CuGe2P3 in No. 9 by PBEsol → shear modulus (Hill average) 54.05 GPa, Young's modulus (Hill average) 135.0 GPa, Poisson's ratio (Hill average) 0.249, longitudinal speed of sound in a polycrystal 6.062 km/s, transverse speed of sound in a polycrystal 3.503 km/s, elastic Debye temperature 434.2 K; vs experiment: CuGe2P3 (phase not stated): Debye temperature = 429 K (from elastic constants)
Sc4Ta2BC3 in P1 by PET-OMat-S (machine-learned potential) → shear modulus (Hill average) 86.90 GPa, Young's modulus (Hill average) 209.8 GPa, highest zone-centre vibration of the computed cell 653.5 cm⁻¹, energy of mixing from Sc2TaC2 and Sc2TaB2 in the C2/c structure 1.052 meV/atom, Poisson's ratio (Hill average) 0.207, longitudinal speed of sound in a polycrystal 6.034 km/s
K2HfHF5 in No. 38 by r2SCAN → shear modulus (Hill average) 29.77 GPa, Young's modulus (Hill average) 76.67 GPa, Poisson's ratio (Hill average) 0.288, longitudinal speed of sound in a polycrystal 4.503 km/s, elastic Debye temperature 345.3 K
Rh3Ni2CuAl6 in No. 12 by MACE-MPA-0 (machine-learned potential) → shear modulus (Hill average) 72.76 GPa, Young's modulus (Hill average) 192.4 GPa, Poisson's ratio (Hill average) 0.322, longitudinal speed of sound in a polycrystal 6.326 km/s, transverse speed of sound in a polycrystal 3.242 km/s, elastic Debye temperature 459.5 K
MgZn2HgSeTe3 in No. 6 by PBEsol → shear modulus (Hill average) 17.93 GPa, Young's modulus (Hill average) 47.66 GPa, highest zone-centre vibration of the computed cell 275.1 cm⁻¹, energy of mixing from MgZn3SeTe3 and MgHg3SeTe3 in the Pmm2 structure 4.021 meV/atom, Poisson's ratio (Hill average) 0.329, longitudinal speed of sound in a polycrystal 3.481 km/s
MgCdHg8S8Se2 in No. 5 by MACE-MPA-0 (machine-learned potential) → shear modulus (Hill average) 14.16 GPa, Young's modulus (Hill average) 38.58 GPa, highest zone-centre vibration of the computed cell 301.0 cm⁻¹, energy of mixing from MgHg4S4Se and CdHg4S4Se in the Imm2 structure 0.492 meV/atom, Poisson's ratio (Hill average) 0.362, longitudinal speed of sound in a polycrystal 3.167 km/s
Y3MnAl3Ge2 in No. 189 by r2SCAN (remark: doubtful) → shear modulus (Hill average) 66.78 GPa, Young's modulus (Hill average) 158.5 GPa, elastic constant C11 150.1 GPa, elastic constant C12 42.25 GPa, elastic constant C13 51.94 GPa, elastic constant C33 168.6 GPa
Sc5SiS5 in C2/m by MACE-MPA-0 (machine-learned potential) → shear modulus (Hill average) 52.19 GPa, Young's modulus (Hill average) 126.1 GPa, Poisson's ratio (Hill average) 0.208, longitudinal speed of sound in a polycrystal 6.690 km/s, transverse speed of sound in a polycrystal 4.061 km/s, elastic Debye temperature 494.6 K
NbSe in P-6m2 by SevenNet-l3i5 (machine-learned potential) → shear modulus (Hill average) 31.26 GPa, Young's modulus (Hill average) 87.12 GPa, elastic constant C11 160.7 GPa, elastic constant C12 107.5 GPa, elastic constant C13 121.9 GPa, elastic constant C33 236.9 GPa
Zr4InSiC2 in No. 187 by PET-OMat-S (machine-learned potential) → shear modulus (Hill average) 76.47 GPa, Young's modulus (Hill average) 190.1 GPa, elastic constant C11 222.9 GPa, elastic constant C12 76.26 GPa, elastic constant C13 68.65 GPa, elastic constant C33 235.4 GPa
LaEu2Al6Ge6 in No. 162 by PET-OMat-S (machine-learned potential) → shear modulus (Hill average) 30.60 GPa, Young's modulus (Hill average) 78.43 GPa, highest zone-centre vibration of the computed cell 282.3 cm⁻¹, energy of mixing from EuAl2Ge2 and LaAl2Ge2 in the P-3m1 structure 2.231 meV/atom, Poisson's ratio (Hill average) 0.281, longitudinal speed of sound in a polycrystal 4.436 km/s
In2BiSe2S2 in Imma by SevenNet-0 (machine-learned potential) → shear modulus (Hill average) 8.88 GPa, Young's modulus (Hill average) 25.08 GPa, highest zone-centre vibration of the computed cell 209.3 cm⁻¹, Poisson's ratio (Hill average) 0.412, longitudinal speed of sound in a polycrystal 3.284 km/s, transverse speed of sound in a polycrystal 1.268 km/s
CuInSbS4 in No. 74 by PET-OMat-S (machine-learned potential) → shear modulus (Hill average) 25.35 GPa, Young's modulus (Hill average) 67.50 GPa, highest zone-centre vibration of the computed cell 313.8 cm⁻¹, Poisson's ratio (Hill average) 0.331, longitudinal speed of sound in a polycrystal 4.637 km/s, transverse speed of sound in a polycrystal 2.330 km/s
KLaSSe in No. 160 by PET-MAD-S 1.6 (machine-learned potential) → shear modulus (Hill average) 22.27 GPa, Young's modulus (Hill average) 55.45 GPa, elastic constant C11 75.38 GPa, elastic constant C12 23.82 GPa, elastic constant C13 20.95 GPa, elastic constant C33 50.41 GPa
Ca2Hg2Zn3S7 in No. 8 by MACE-MPA-0 (machine-learned potential) → shear modulus (Hill average) 12.83 GPa, Young's modulus (Hill average) 35.37 GPa, highest zone-centre vibration of the computed cell 313.3 cm⁻¹, Poisson's ratio (Hill average) 0.378, longitudinal speed of sound in a polycrystal 3.909 km/s, transverse speed of sound in a polycrystal 1.733 km/s
ZrTiV2N4 in R3m by PET-MAD-S 1.6 (machine-learned potential) → shear modulus (Hill average) 135.5 GPa, Young's modulus (Hill average) 346.3 GPa, elastic constant C11 405.8 GPa, elastic constant C12 156.6 GPa, elastic constant C13 196.7 GPa, elastic constant C33 430.0 GPa
LaB2C in R-3m by PET-OMat-S (machine-learned potential) → shear modulus (Hill average) 102.7 GPa, Young's modulus (Hill average) 248.4 GPa, elastic constant C11 326.9 GPa, elastic constant C12 63.76 GPa, elastic constant C13 65.10 GPa, elastic constant C33 250.1 GPa
RbScF2Cl2 in P4/mmm by PET-MAD-S 1.6 (machine-learned potential) → shear modulus (Hill average) 23.19 GPa, Young's modulus (Hill average) 59.23 GPa, elastic constant C11 129.7 GPa, elastic constant C12 13.46 GPa, elastic constant C13 16.21 GPa, elastic constant C33 65.38 GPa
InAl2As2Sb in No. 119 by SevenNet-l3i5 (machine-learned potential) → shear modulus (Hill average) 22.12 GPa, Young's modulus (Hill average) 58.51 GPa, elastic constant C11 87.86 GPa, elastic constant C12 33.51 GPa, elastic constant C13 43.85 GPa, elastic constant C33 77.13 GPa
Sr2PdAg in No. 225 by PET-MAD-S 1.6 (machine-learned potential) → shear modulus (Hill average) 15.84 GPa, Young's modulus (Hill average) 42.21 GPa, elastic constant C11 66.14 GPa, elastic constant C12 29.84 GPa, elastic constant C44 14.47 GPa, Poisson's ratio (Hill average) 0.332
Ir5RhPt2Al8 in No. 69 by PET-OMat-S (machine-learned potential) → shear modulus (Hill average) 98.17 GPa, Young's modulus (Hill average) 254.6 GPa, highest zone-centre vibration of the computed cell 326.5 cm⁻¹, energy of mixing from Rh3PtAl4 and Ir3PtAl4 in the Pmmm structure 0.283 meV/atom, Poisson's ratio (Hill average) 0.297, longitudinal speed of sound in a polycrystal 5.231 km/s
ordered HgSe0.25S0.75 in No. 8 by Stillinger-Weber (force field) → shear modulus (Hill average) 22.70 GPa, Young's modulus (Hill average) 60.89 GPa, energy of mixing from HgSe and HgS in the P63mc structure 3.749 meV/atom, Poisson's ratio (Hill average) 0.341, longitudinal speed of sound in a polycrystal 3.461 km/s, transverse speed of sound in a polycrystal 1.700 km/s
La3NTeSe in No. 11 by PET-OMAD-S (machine-learned potential) → shear modulus (Hill average) 21.87 GPa, Young's modulus (Hill average) 56.64 GPa, Poisson's ratio (Hill average) 0.295, longitudinal speed of sound in a polycrystal 3.555 km/s, transverse speed of sound in a polycrystal 1.917 km/s, elastic Debye temperature 205.9 K
GaAl7P4As4 in No. 8 by PET-MAD-S 1.6+D3(BJ) (machine-learned potential) → shear modulus (Hill average) 43.98 GPa, Young's modulus (Hill average) 110.5 GPa, Poisson's ratio (Hill average) 0.256, Vickers hardness (empirical estimate) 6.640 GPa
Mg3ZnGa2P2N8 in No. 1 by PET-OMAD-S+D3(BJ) (machine-learned potential) → shear modulus (Hill average) 86.38 GPa, Young's modulus (Hill average) 222.3 GPa, highest zone-centre vibration of the computed cell 941.1 cm⁻¹, energy of mixing from Mg2GaPN4 and Zn2GaPN4 in the Pmn21 structure -2.395 meV/atom, Poisson's ratio (Hill average) 0.287, longitudinal speed of sound in a polycrystal 8.122 km/s
CoRuPt2Ni3 in No. 44 by PET-OMat-S (machine-learned potential) → shear modulus (Hill average) 94.55 GPa, Young's modulus (Hill average) 246.8 GPa, highest zone-centre vibration of the computed cell 239.7 cm⁻¹, energy of mixing from CoPt3Ni3 and CoRu3Ni3 in the Imm2 structure 3.114 meV/atom, Poisson's ratio (Hill average) 0.305, longitudinal speed of sound in a polycrystal 4.994 km/s
Fe5Ga in Cmmm by MACE-MPA-0 (machine-learned potential) → shear modulus (Hill average) 76.20 GPa, Young's modulus (Hill average) 199.5 GPa, Poisson's ratio (Hill average) 0.309, longitudinal speed of sound in a polycrystal 5.891 km/s, transverse speed of sound in a polycrystal 3.098 km/s, elastic Debye temperature 448.5 K
Fe9Ge in No. 12 by MACE-MPA-0 (machine-learned potential) → shear modulus (Hill average) 89.80 GPa, Young's modulus (Hill average) 233.8 GPa, Poisson's ratio (Hill average) 0.301, longitudinal speed of sound in a polycrystal 6.295 km/s, transverse speed of sound in a polycrystal 3.356 km/s, elastic Debye temperature 487.8 K
Sc6Al2O in Fm-3m by SevenNet-0 (machine-learned potential) → shear modulus (Hill average) 36.76 GPa, Young's modulus (Hill average) 98.26 GPa, elastic constant C11 128.2 GPa, elastic constant C12 86.31 GPa, elastic constant C44 53.55 GPa, highest zone-centre vibration of the computed cell 359.4 cm⁻¹
MgY2Se3 in No. 139 by PET-OMat-S (machine-learned potential) → shear modulus (Hill average) 39.45 GPa, Young's modulus (Hill average) 99.20 GPa, elastic constant C11 120.8 GPa, elastic constant C12 67.63 GPa, elastic constant C13 27.11 GPa, elastic constant C33 130.7 GPa
MgPt5Pd2 in No. 139 by SevenNet-0 (machine-learned potential) → shear modulus (Hill average) 43.50 GPa, Young's modulus (Hill average) 121.0 GPa, elastic constant C11 219.8 GPa, elastic constant C12 170.6 GPa, elastic constant C13 167.6 GPa, elastic constant C33 211.4 GPa
Sc2IrCoGa4 in No. 38 by PET-OMat-S (machine-learned potential) → shear modulus (Hill average) 37.08 GPa, Young's modulus (Hill average) 100.1 GPa, Poisson's ratio (Hill average) 0.349, longitudinal speed of sound in a polycrystal 4.527 km/s, transverse speed of sound in a polycrystal 2.179 km/s, elastic Debye temperature 286.6 K